{"compound": "reactant complex of the gas-phase reaction Hf(CH3O)3Cp + HOSiH2OSiH2OH → Hf(OSiH2OSiH2OH)(CH3O)2Cp + CH3OH", "system": "singlet; path: direct proton transfer from the second OH; second reactant: a molecular model of a pair of neighbouring silanols; surface modeled: silica", "method": "ωB97X-D3(BJ)", "Mayer bond order of the shorter H-O bond formed in the reaction": 0.06, "H–O distance for the longer bond formed in the reaction [Å]": 1.90, "H-O Mayer index, longer of the reaction's new bonds": 0.09}
{"compound": "SiMe2(NMe2)2 adsorbed on Si0.5Ge0.5(100), with OH on each dimer's Si and H on its Ge, on alternate sides of the row", "system": "coverage 0.82 per nm², intact", "method": "rev-vdW-DF2//r2SCAN+rVV10", "remark": "not checked against measurements; one random arrangement of the alloy", "E_slab+ads − E_slab − E_ads,free [eV]": -0.87}
{"compound": "reaction cyclo[C(CH2CH3)(SiCl3)CHCHCHCH]* → (EtCp)* + SiCl3* on Ni/Si-terminated NiSi(010) (axes b < a < c)", "method": "r2SCAN+rVV10//rev-vdW-DF2", "remark": "not checked against measurements", "surface reaction energy ΔE, each adsorbate in its own cell [eV]": -0.96}
{"compound": "gaseous Mo(NtBu)(NMe2)", "system": "name: (tert-butylimido)(dimethylamido)molybdenum", "method": "ωB97M-V//ωB97X-D3(BJ)", "Mo 5s component of the MO emptied upon vertical ionization [%]": 46, "Mo 4d component of the MO emptied upon vertical ionization [%]": 41, "N 2p component of the MO emptied upon vertical ionization [%]": 5, "root-mean-square radius of the orbital emptied on vertical ionisation [Å]": 1.7}
{"compound": "the reaction Rh(CH2CHCH2)3* → Rh(CH2CHCH2)2* + CH2CHCH2* on Rh(211)", "method": "harmonic transition-state theory on RPBE//rev-vdW-DF2", "remark": "it probably has a faster way to split; DFT didn't follow the whole path", "log10 of the forward rate constant in s⁻¹ at 200 °C": 8.9, "log10 of the forward rate constant in s⁻¹ at 300 °C": 9.5, "log10 of the forward rate constant in s⁻¹ at 400 °C": 9.9, "base-10 logarithm of the per-site reverse rate constant in s⁻¹ at 300 °C and unit coverages": -4.1, "log10 of the probability of reaction per surface impingement from the gas at 300 °C": 0.0}
{"compound": "Y", "space_group": "P6₃/mmc, No. 194", "system": "intrinsic I_2 fault on the (0001) plane", "method": "RPBE on r2SCAN geometries", "remark": "not checked against measurements", "planar fault energy [mJ/m²]": 103}
{"compound": "gaseous RhBr2⁻", "system": "triplet, anion of: rhodium dibromide", "method": "r2SCAN-D4//ωB97X-D3(BJ)", "remark": "the singlet is spin-contaminated, so the true gap is probably about twice this", "E(singlet) − E(triplet) [eV]": 0.52}
{"compound": "underdense amorphous InGaZnO₄ of density 4.75 g/cm³", "system": "O atom (bonded to 2 In, 1 Ga and 1 Zn; 2.92 Å from the defect) at interstitial H (charge +1; as a hydroxyl; nearest metals In at 2.5 Å, In at 2.5 Å, Zn at 2.6 Å, In at 2.7 Å and In at 2.7 Å)", "method": "HSE06 on r2SCAN geometries", "remark": "such values missed their lab check; a learned potential made the glass", "C_Q(¹⁷O) [MHz]": -1.58}
{"compound": "CSc₂", "space_group": "P-3m1, No. 164", "method": "optB88-vdW//rev-vdW-DF2", "remark": "not checked against measurements", "formation free energy at 200 °C including harmonic vibrational contributions [eV per atom]": -0.520, "formation free energy at 300 °C including harmonic vibrational contributions [eV per atom]": -0.518, "formation free energy at 400 °C including harmonic vibrational contributions [eV per atom]": -0.516}
{"compound": "gaseous Rh(EtCp)2", "system": "name: bis(ethylcyclopentadienyl)rhodium", "method": "binary-encounter-Bethe (BEB) theory on Hartree-Fock orbitals with an ωB97M-V threshold", "remark": "not checked against measurements; Hartree-Fock's electronic state may differ from DFT's", "total electron-impact ionization cross section Q_ion(8 eV) [Å²]": 0.778, "total electron-impact ionization cross section Q_ion(10 eV) [Å²]": 1.83, "total electron-impact ionization cross section Q_ion(12 eV) [Å²]": 3.49, "total electron-impact ionization cross section Q_ion(15 eV) [Å²]": 6.79, "total electron-impact ionization cross section Q_ion(20 eV) [Å²]": 14.4, "total electron-impact ionization cross section Q_ion(30 eV) [Å²]": 25.9}
{"compound": "NbI3 adsorbed on Si-terminated NbSi2(10-12)", "method": "rev-vdW-DF2", "remark": "the surface itself rearranges", "ΔZPE_ads [eV]": 0.03, "adsorbate net charge from Bader charge analysis [e]": -0.19, "ΔΦ_ads at an area of 1.53 nm² per adsorbate [eV]": 0.07, "harmonic ν_max of the adsorbate [cm⁻¹]": 224}
{"compound": "hydroxylated rutile SnO2(110), with 4.7 terminal OH and 4.7 bridging OH per nm²", "system": "band of the Sn-O stretch of OH bonded to Sn (mixed with the torsion of OH bonded to Sn; 6 modes per cell), 1.3 nm² cell", "method": "r2SCAN+rVV10", "remark": "such values missed their lab check in r2SCAN+rVV10", "position of the band's lowest-lying mode in the harmonic approximation [cm⁻¹]": 526, "harmonic wave number of the uppermost mode in the band [cm⁻¹]": 544}